First-principles data

low-density amorphous InGaZnO4 (4.75 g/cm³), O atom (of a hydroxyl; neighbours In at 2.08 Å (which has 4 O), In at 2.18 Å (6 O); H at 0.977 Å; 0.98 Å from the defect) at interstitial H (charge -1; as a hydroxyl; nearest metals In at 2.6 Å, Zn at 2.7 Å, In at 2.7 Å, Ga at 3.0 Å and Ga at 3.1 Å); r2SCAN ΔSCF (remark: a learned potential made the glass; metals trap two of the electrons, and in HSE06 such forms are almost never as stable as charge +1; without the cell's charged background, about 0.2 eV higher per unit of positive charge); ΔEB(O 1s) with respect to the pristine-film O average: 1.04 eV